First-principles data

DFT-PBEsol run on LaFeSiH in P4/nmm finished: average volume per atom = 15.4 Å^3/atom
r2SCAN+rVV10 run on SnPtS2 in C2/c, #15 finished: theoretical minimum vertical gap between the valence and conduction bands = 0.61 eV